First-principles data

According to DFT (r2SCAN), stannous sulfide in P63mc, no. 186 has a relative total energy (Imm2 phase taken as zero) of 160.8 meV/atom. According to r2SCAN+SOC, In3Se in I4/mmm, no. 139 (remark: doubtful: it includes the strain energy of another functional's geometry) has a relative total energy (Imm2 phase taken as zero) of 122.1 meV/atom. At the DFT (LDA) level, AgAlY in P-62m, no. 189 (remark: doubtful: it includes the strain energy of another functional's geometry) shows a relative total energy (Imm2 phase taken as zero) of 7.94 meV/atom. According to rev-vdW-DF2, GaLaZn in Imma, no. 74 (remark: doubtful: it includes the strain energy of another functional's geometry) has a relative total energy (Imm2 phase taken as zero) of 71.01 meV/atom. At the MACE-MPA-0 (machine-learned potential) level, copper vanadium selenide in Pmn21, no. 31 shows a relative total energy (Imm2 phase taken as zero) of 16.56 meV/atom. At the TPSS level, MoNb in Cmmm, no. 65 (remark: doubtful: it includes the strain energy of another functional's geometry) shows a relative total energy (Imm2 phase taken as zero) of 16.76 meV/atom.